| Compound | System | Theory | Remark | Base-10 logarithm of the equilibrium fractional coverage of the intact adsorbate at 250 °C, without reactions |
|---|---|---|---|---|
| methylated a-SiO2 representing SiOCH, with surface densities of 2.8 nm⁻² for Si-CH3 and 1.4 nm⁻² for OH | tricarbonyl(1,3-cyclohexadiene)ruthenium adsorbed on a full inhibitor layer of bis(dimethylamino)dimethylsilane (bound by SiMe2(NMe2)2 + H* → SiC4H12N* + C2H7N; 0.7 per nm²), 1.45 nm² surface unit cell, gas-phase pressure of 10 Pa | transition-state theory on ωB97M-V//r2SCAN+rVV10 | not checked against measurements; one patch of a glass that a learned potential made; the slab may have a lower form; with estimated vibrations | -8.3 |